Computed values

Lu2CdS4 thiospinel
functional: r²SCAN
E_form: -1.92 eV per atom

BaSeO3 in P21/m
functional: r²SCAN
DOS effective mass of electrons m_de: 2.27 m0
DOS effective mass m_d* for holes: 3.71 m0
minimum energy separation to the next conduction band for states near the CBM: 0.30 eV
lightest principal electron mass: 1.06 m0
electron effective mass in the heaviest direction: 2.46 m0
energy of the lowest opposite-spin conduction state above the conduction band minimum: 0.00 eV

La4 Ni1 O8 in No. 65
functional: r2SCAN+U
calculated density: 6.87 g/cm³
ΔE vs. competing phases: 81 meV atom⁻¹

Ge1 Hf3 in No. 86
functional: PBEsol
shear modulus: 64 GPa
Young modulus: 166 GPa